Calculated properties

Formula; Symmetry; System; Theory; Remark; Result
1H-CaAlSi; #187; -; r²SCAN; -; "D(E) averaged from about 0.2 eV below to about 0.2 eV above E_F 0.316 states/eV per atom; average v_F 6.951 10⁵ m/s"
Fe-Co-Pd compound FeCoPd₂; #47; (1 1 0) facet, slab thickness = 8.8 Å; GGA-PBE; -; "D(E) averaged from about 0.2 eV below to about 0.2 eV above E_F 0.940 states/eV per atom; degree of spin polarisation around E_F -72.06 %; largest atomic spin magnetic moment 3.086 μ_B"
1T-NiTe2; P-3m1; (10-10) surface, 16.6 Å film; LDA; doubtful; D(E) averaged from about 0.2 eV below to about 0.2 eV above E_F 0.610 states/eV per atom
ordered NiGe₀.₅Si₀.₅ (0 1 0); #11; slab thickness = 10.1 Å; LDA; -; D(E) averaged from about 0.2 eV below to about 0.2 eV above E_F 0.400 states/eV per atom
YSi2; P6/mmm; (11-20) surface, 10.2 Å film; GGA-PBEsol; -; D(E) averaged from about 0.2 eV below to about 0.2 eV above E_F 0.376 states/eV per atom
titanium silicide (TiSi); #65; (0 1 0) facet, slab thickness = 12.3 Å; r2SCAN+rVV10; -; D(E) averaged from about 0.2 eV below to about 0.2 eV above E_F 0.640 states/eV per atom
tantalum niobium carbide (Ta₂NbC₃); #164; (101̄0) facet, slab thickness = 5.5 Å; optB88-vdW; -; D(E) averaged from about 0.2 eV below to about 0.2 eV above E_F 0.376 states/eV per atom
Ru-Al compound RuAl; -; (110)-oriented film, ~8 Å thick, outermost Al replaced by Ta; GGA-PBE; -; D(E) averaged from about 0.2 eV below to about 0.2 eV above E_F 0.787 states/eV per atom
aluminum arsenide (AlAs); -; (001)-oriented film, ~8 Å thick, outermost Al replaced by Ga; GGA-PBE; -; D(E) averaged from about 0.2 eV below to about 0.2 eV above E_F 0.443 states/eV per atom
ordered W₀.₅Mo₀.₅ (0 1 0); #65; slab thickness = 9.0 Å; r2SCAN+rVV10; -; D(E) averaged from about 0.2 eV below to about 0.2 eV above E_F 0.725 states/eV per atom
CoPtNi; Imm2; (010) surface, 9.1 Å film; GGA-PBE; -; "D(E) averaged from about 0.2 eV below to about 0.2 eV above E_F 1.297 states/eV per atom; degree of spin polarisation around E_F -70.00 %; largest atomic spin magnetic moment 2.050 μ_B"
WPSb (0 1 0); #36; slab thickness = 12.1 Å; r2SCAN+rVV10; doubtful; D(E) averaged from about 0.2 eV below to about 0.2 eV above E_F 0.281 states/eV per atom